DFT results

- Pb4SSeTe2 (P4/mmm, No. 123): r²SCAN energy of mixing ΔE_mix (reference states: Pb2SeTe and Pb2STe, both in space group P4/mmm) 1.778 meV per atom